Computed values

compound  space group  case  method  e²qQ/h of ²⁷Al [MHz]  atomic spin population (Voronoi partitioning) [electrons]
wurtzite AlN  P63mc  Hf on Al's site next to a vacancy of N, charge 0, spin 1, about Cs symmetry, nucleus: Al with 3 N at 1.89 to 1.92 Å, 2.84 Å from the atom with the most spin  r2SCAN on HSE06 geometries  6.25  0.220
θ-Al2O3  C2/m  F on O's site next to a vacancy of O, charge 0, spin 1/2, on the O site with 3 Al at a mean 1.83 Å and the O site with 3 Al at a mean 1.79 Å, about C1 symmetry, nucleus: Al with 3 O at 1.78 to 1.84 Å and 1 Al at 2.46 Å, 2.46 Å from the atom with the most spin  DD-PBE0 on HSE06 geometries  13.3  0.151